DFT results

r2SCAN predicts that a (100) film of CoCu4 (about 7 Å thick ({211} on the underlying cubic axes)) has a work function φ of 4.70 eV. PBEsol predicts that N substituting for O in ceria (CeO2) (Fm-3m) (25% N) has a total magnetization of the cell of 1 Bohr magnetons and a largest single-site spin moment (m_max) of 0.350 Bohr magnetons.